{"formula": "Pb3CdSeTe3", "sg": "Amm2", "case": "+2.4% shear strain between [010] and [100]", "xc": "GFN1-xTB (tight binding)", "ΔE vs. the undeformed cell [meV per atom]": 0.690, "shearing stress (τ) [GPa]": 0.321}
{"formula": "WSSe", "sg": "P6̄m2, hexagonal", "case": "+4.5% (0001) biaxial strain, out-of-plane dimension fixed", "xc": "PET-OMat-S+D3(BJ) (machine-learned potential)", "ΔE vs. the undeformed cell [meV per atom]": 57.10, "mean biaxial stress (tension positive) [GPa]": 9.911}
{"formula": "GeSiO₄", "sg": "I4̄, tetragonal", "case": "+2.4% (110) biaxial strain, out-of-plane dimension fixed", "xc": "DFT-PBEsol", "ΔE vs. the undeformed cell [meV per atom]": 3.288, "mean biaxial stress (tension positive) [GPa]": 1.765}
{"formula": "MoWS₄", "case": "isolated sheet, strained +1.5% along both in-plane axes", "xc": "Stillinger-Weber (force field)", "ΔE vs. the undeformed cell [meV per atom]": 5.514, "avg. in-plane σ_2D (tension > 0) [N/m]": 2.014}
{"formula": "La₂AuCoSb₄", "sg": "P4̄m2, tetragonal", "case": "+1.5% (001) biaxial strain, out-of-plane dimension fixed", "xc": "DFT (LDA)", "remark": "doubtful", "ΔE vs. the undeformed cell [meV per atom]": 5.995}
{"formula": "In₂GaAlO₆", "sg": "Cm, monoclinic", "case": "+0.8% [010] uniaxial strain", "xc": "DFT-PBE", "ΔE vs. the undeformed cell [meV per atom]": 0.365, "uniaxial stress (+ tensile, − compressive) [GPa]": 1.383}
{"formula": "SrCaC₂O₆", "sg": "Pmc2₁, orthorhombic", "case": "under biaxial strain of +2.25% in the (001) plane", "xc": "DFT-PBE", "ΔE vs. the undeformed cell [meV per atom]": 3.761, "mean biaxial stress (tension positive) [GPa]": 2.270}
{"formula": "MgCdZnO₃", "sg": "Cm, monoclinic", "case": "+3% [001] uniaxial strain", "xc": "DFT-PBEsol", "ΔE vs. the undeformed cell [meV per atom]": 1.617, "uniaxial stress (+ tensile, − compressive) [GPa]": 1.486}
{"formula": "In₈Te₃Se₃S₂", "sg": "P3m1, trigonal", "case": "+1.2% [11̄00] uniaxial strain", "xc": "PBE+D3(BJ)", "ΔE vs. the undeformed cell [meV per atom]": 0.664, "uniaxial stress (+ tensile, − compressive) [GPa]": 0.587}
{"formula": "TaNb₃W₄Mo₄", "sg": "Cm, monoclinic", "case": "+3% [100] uniaxial strain", "xc": "SevenNet-0 (machine-learned potential)", "ΔE vs. the undeformed cell [meV per atom]": 3.629, "uniaxial stress (+ tensile, − compressive) [GPa]": 2.279}
{"formula": "altaite (lead telluride)", "case": "+1.5% [001] uniaxial strain", "xc": "DFT-PBE", "ΔE vs. the undeformed cell [meV per atom]": 2.407, "uniaxial stress (+ tensile, − compressive) [GPa]": 1.427}
{"formula": "InGaSTe", "sg": "Pm, monoclinic", "case": "under biaxial strain of +1.6% in the (001) plane", "xc": "MACE-MPA-0 (machine-learned potential)", "ΔE vs. the undeformed cell [meV per atom]": 0.607, "mean biaxial stress (tension positive) [GPa]": 0.490}
{"formula": "Ti₇IrSi₈", "sg": "Pm, monoclinic", "case": "+1% (001) biaxial strain, out-of-plane dimension fixed", "xc": "MACE-MPA-0 (machine-learned potential)", "ΔE vs. the undeformed cell [meV per atom]": 3.022, "mean biaxial stress (tension positive) [GPa]": 3.259}
{"formula": "PtPdS₄", "case": "isolated sheet, strained -3% along both in-plane axes", "xc": "rev-vdW-DF2", "ΔE vs. the undeformed cell [meV per atom]": 21.76, "avg. in-plane σ_2D (tension > 0) [N/m]": -3.327}
{"formula": "AlGa₃N₄", "sg": "P3m1, trigonal", "case": "-2.25% [112̄0] uniaxial strain", "xc": "PET-OMAD-S (machine-learned potential)", "ΔE vs. the undeformed cell [meV per atom]": 5.067, "uniaxial stress (+ tensile, − compressive) [GPa]": -6.480}
{"formula": "InAlP₂", "sg": "P4̄m2, tetragonal", "case": "-3% [001] uniaxial strain", "xc": "MACE-MPA-0 (machine-learned potential)", "ΔE vs. the undeformed cell [meV per atom]": 4.603, "uniaxial stress (+ tensile, − compressive) [GPa]": -1.997}
{"formula": "PbSnS3", "sg": "R3m", "case": "+2.4% biaxial strain in the (0001) plane, other dimensions held", "xc": "rev-vdW-DF2", "remark": "doubtful", "ΔE vs. the undeformed cell [meV per atom]": 9.068}
{"formula": "GaAlNAs", "sg": "P3m1, trigonal", "case": "+2% (0001) biaxial strain, out-of-plane dimension fixed", "xc": "SevenNet-0 (machine-learned potential)", "ΔE vs. the undeformed cell [meV per atom]": 6.964, "mean biaxial stress (tension positive) [GPa]": 3.155}
{"formula": "Cd₃F₂Br₂Cl₂", "sg": "Fmmm, orthorhombic", "case": "-1% [010] uniaxial strain", "xc": "DFT-PBEsol", "ΔE vs. the undeformed cell [meV per atom]": 0.362, "uniaxial stress (+ tensile, − compressive) [GPa]": -0.428}
{"formula": "Sn₅Ge₆Si₃", "sg": "R3m, rhombohedral", "case": "under biaxial strain of -1% in the (0001) plane", "xc": "DFT-PBEsol", "ΔE vs. the undeformed cell [meV per atom]": 2.472, "mean biaxial stress (tension positive) [GPa]": -1.435}
{"formula": "Al₅BN₆", "sg": "R3, rhombohedral", "case": "+1.2% [0001] uniaxial strain", "xc": "PET-MAD-S 1.6+D3(BJ) (machine-learned potential)", "ΔE vs. the undeformed cell [meV per atom]": 1.410, "uniaxial stress (+ tensile, − compressive) [GPa]": 4.017}
{"formula": "HgZnSSe", "sg": "P3m1, trigonal", "case": "+1% (112̄0) biaxial strain, out-of-plane dimension fixed", "xc": "Stillinger-Weber (force field)", "ΔE vs. the undeformed cell [meV per atom]": 2.307, "mean biaxial stress (tension positive) [GPa]": 1.534}
{"formula": "BaSb₂", "sg": "P2₁/m, monoclinic", "case": "-1.2% [001] uniaxial strain", "xc": "DFT-PBEsol", "ΔE vs. the undeformed cell [meV per atom]": 0.360, "uniaxial stress (+ tensile, − compressive) [GPa]": -0.278}
{"formula": "MnFeNi6", "sg": "P4/mmm", "case": "-2% biaxial strain in the (001) plane", "xc": "PET-OMat-S (machine-learned potential)", "ΔE vs. the undeformed cell [meV per atom]": 6.927, "mean biaxial stress (tension positive) [GPa]": -5.210}